bare a-Al2O3 surface, surface O atom (bonded to 2 Al, and to Zn of the adsorbate; 0.3 Å below the adsorbate-free surface's top heavy atom) beside intact adsorbed ZnEt2, surface coverage 0.90 nm⁻²; PBEsol ΔSCF on r²SCAN+rVV10 geometries (remark: its lab check passed, but had no case like this; one small patch, and a learned potential made the glass; at best metastable, as a reacted form is lower; a bond of the surface opens); O 1s BE (vs. E_vac of the adsorbate-free surface, one-point calibration to experiment): 536.40 eV; O 1s core-level shift with respect to the substrate line: -0.49 eV